solid solution of 10% Si in Ge grown at 900 °C and containing 10^19.92 Ga dopant atoms per cm³ | VASP (PBEsol) | log10 of the holes per cm³: 19.92 | log10 of the solubility per cm³: 20.93 | supersaturation: -0.687 eV
Li2CeP2 (space group P-3m1, no. 164) | r2SCAN | density: 3.61 g/cm³ | energy above competing phases: 10 meV/atom | cohesive energy: 3.93 eV/atom [lab value: density 3.45 g/cm³ (hexagonal, X-ray density, X-ray diffraction)]
Ba3V2O8 (space group R-3m, no. 166) | r2SCAN | electron self-trapping energy: 0.72 eV | depth of the self-trapped electron's level: 1.74 eV | depth of the level of an electron self-trapped on V: 1.74 eV
Er3Pt2 (space group P-3m1, no. 164) | r2SCAN | density: 12.57 g/cm³ | energy above competing phases: 15 meV/atom | states at Fermi level: 0.41 per eV per atom
Cs2LiScI6 (space group P-3m1, no. 164) | r2SCAN+rVV10 | density: 4.51 g/cm³ | energy above competing phases: -13 meV/atom | cohesive energy: 3.22 eV/atom
VCr2B4 (space group Immm, no. 71) | r2SCAN | largest atomic moment: 1.23 μB | magnetisation: 0.00 T | size of the spin polarisation at Fermi level: 0.0 % | lead of parallel spins over the best other order: -41 meV per magnetic atom
ThSi (space group Cmcm, no. 63), (001) surface | PBE | surface energy: 1.16 J/m²
PbCuTaS4 (space group I-4) | r2SCAN+rVV10 | calculated band gap: 0.85 eV
La2ZnO4 (space group I4/mmm, no. 139) | the study of doping limits (r2SCAN, against HSE06's band edges) | p-type doping limit above the valence-band top: 0.36 eV | n-type doping limit below the conduction-band bottom: 0.15 eV
CoSi2 on Si, type B, 1/3 P in plane 2, doped to 1.5 × 10²⁰ cm⁻³ | VASP (PBE) | electron barrier: 0.0912 eV | Fermi level's depth in the slab's own bands: 0.00 eV | log10 of the p-type contact resistivity: -7.99 Ω cm²
ScGaO3 (space group R-3) | r2SCAN | volume: 10.6 Å³ per atom
NbO2Br (space group Ama2) | r2SCAN+rVV10 | density: 4.91 g/cm³ | energy above competing phases: -11 meV/atom | cohesive energy: 5.86 eV/atom
Ca in Al27Ga9N36 | VASP (PBE+U) | level above the valence edge: 1.048 eV | barrier to hole capture: 0.134 eV | log10 of the hole capture coefficient: -7.52 cm³/s | DLTS peak temperature: 512 K
BiSbBr6 (space group R3, no. 146) | HSE06+D3 | calculated band gap: 3.13 eV
GdOCl (space group R-3m, no. 166) | r2SCAN+rVV10 | largest atomic moment: 6.86 μB | magnetisation: 0.00 T | lead of parallel spins over the best other order: -4 meV per magnetic atom
LiBa2CaBiI4 (space group Cmc21, no. 36) | r2SCAN | volume: 38.8 Å³ per atom